Simulation summary

hexagonal AuSn (space group P6/mmm, no. 191) (lattice fixed to that of CuSn) was studied in PBEsol (remark: without LO-TO splitting), where its top optical phonon equals 248 cm⁻¹.